| Formula | Symmetry | Functional | non-SOC r2SCAN band gap [eV] | measured |
|---|---|---|---|---|
| CaF₄Pd | I4̄m2 | DFT (r2SCAN) | 2.15 | - |
| NaAu(SO4)2 | P21/c | DFT (r2SCAN) | 2.26 | - |
| Ca₄O₁₉Sb₆ | I23 | DFT (r2SCAN) | 3.12 | - |
| AlInSe₂Te₂Zn | C2 | DFT (r2SCAN) | 1.53 | - |
| Bi₆O₁₈TeTi₃ | P1 | DFT (r2SCAN) | 2.87 | - |
| Rb2ZrBr4F2 | C2/m | DFT (r2SCAN) | 3.17 | - |
| NO₂SrTa | Ama2 | DFT (r2SCAN) | 1.47 | NO2SrTa (I4/mcm): optical gap 2.1 eV (powder, diffuse reflectance onset) |
| Zn4InGaO7 | P63/mmc | DFT (r2SCAN) | 1.54 | Zn4InGaO7 (amorphous): optical gap 2.85 eV (298 K, nominal target composition, film Zn content differs, Tauc plot) |